Simulation summary

- a-SiO2 (4.1 OH/nm²), C atom (in C6H16HfN2; bonded to 2 H, N and C; one of 2 alike) of the adsorbed product of the step O-H* + O-Hf(NEtMe)3* → (O)2Hf(NEtMe)2* + HNEtMe (earlier: Hf(NEtMe)4 binds at O-H and loses NEtMe as HNEtMe), coverage 0.69 per nm²: HSE06 ΔSCF on r2SCAN+rVV10 geometries (remark: not checked against measurements; one small patch, and a learned potential made the glass; the surface is metastable, as it has a lower form; the product may have lower forms) shift in C 1s core binding energy relative to carbon attached to 2 H, N and another C in Hf(NMeEt)4 gas 0.20 eV